Calculated properties

* Hf2ZrNbN3 (11-20) in R3m, No. 160, film thickness 7.9 Å: HSE06 vacuum work function 3.29 eV
* TaWCN (11-20) in P-6m2, No. 187, film thickness 7.3 Å: PBEsol vacuum work function 4.60 eV
* VCo3 (0001) in R-3m, No. 166, film thickness 13.9 Å: r2SCAN+rVV10 (remark: doubtful) vacuum work function 5.11 eV
* Pd2Cu7 (0001) in P-31m, No. 162, film thickness 12.5 Å: PBEsol vacuum work function 4.90 eV